## uncovered (110) face of molybdenum, O atom (bonded to C) of intact adsorbed Co(CO)3(NO), at a coverage of 0.89/nm²
RPBE ΔSCF on r2SCAN+rVV10 geometries results
remark: not checked against measurements; a charge-transfer final state, so the main line may lie higher
O 1s BE shift (after adding the work function of the surface without adsorbates, reference: O attached to C in Co(CO)3(NO) vapor): -3.04 eV

## amorphous SiO2 between TiN(001) electrodes with 1.7 more O per nm², Ti atom (bonded to 5 N at 2.01 to 2.16 Å and 1 F at 2.21 Å; bonded to the added F; in the electrode's outer plane) at F on O's site (2.0 Å into the amorphous SiO2 from the electrode's outer plane) in a stack
r2SCAN ΔSCF results
remark: atoms' shifts narrowly missed their lab check; one small model of the interface
Ti 2p3/2 CEBE (zero at E_F, scale calibrated to one measured line): 455.38 eV
Ti 2p core-level shift relative to the mean binding energy inside the defect-free electrode: 0.29 eV

## AlN(10-10) fully covered with Al-NH2 and N-H groups (one NH2 per top Al, one H per top N), surface Al atom (bonded to 3 N, and to F of the adsorbate; 1.8 Å below the adsorbate-free surface's top heavy atom) beside reacted WF6 (split into F5H2NW (with NH2 from the slab, on N) and F (on Al)), at a coverage of 1.08/nm²
PBEsol ΔSCF on r2SCAN+rVV10 geometries results
remark: its lab check passed, but had no case like this; its calibration, in a metal, may not carry over; other products may be lower
E_B(Al 2p3/2) (adsorbate-free surface E_vac = 0, calibrated to one experimental line): 77.52 eV

## Ti2CN [I41/amd, tetragonal], gold hopping between interstitial positions, alloy with an ordered atomic arrangement
DFT (r2SCAN) results
remark: not checked against measurements
E_m along [100]: 2.36 eV
migration barrier in all three dimensions: 2.38 eV
dissolution energy of Au at the rate-limiting saddle point (reference: bulk gold): 12.85 eV
E_int − E_min, with E_int for the true interstitial and E_min for the lowest-energy form, on a host site: 1.65 eV
interstitial migration energy E_m along a path that never takes a substitutional site: 0.72 eV